Calculated properties

| crystal | symmetry | case | functional | effective mass of electrons [m₀] |
|---|---|---|---|---|
| hexagonal NiO<sub>3</sub>Sr | P6<sub>3</sub>/mmc | at 6 GPa | r2SCAN+rVV10 | 1.24 |
| rhombohedral CdHg<sub>2</sub>S<sub>5</sub>Zn<sub>2</sub> | R3m | - | DFT-HSE06 | 0.14 |
| triclinic C<sub>10</sub>H<sub>12</sub>O<sub>8</sub> | P-1 | at 3 GPa | HSE06+D3(BJ) | 3.98 |
| C6H14F2N2O10Sn2 | P-1 | at 3 GPa | rVV10 | 2.01 |
| Cs2AgBiBr6 | Fm-3m | -1.2% biaxial strain in the (001) plane | DFT (LDA) | 0.27 |
| orthorhombic Mg<sub>2</sub>O<sub>3</sub>V | Immm | -2% uniaxial strain along [010] | DFT-PBEsol | 0.41 |
| CaNiCl6 | R-3 | - | DFT-PBEsol | 2.59 |
| tetragonal F<sub>6</sub>K<sub>2</sub>LaNa | I4/m | - | DFT-HSE06 | 0.56 |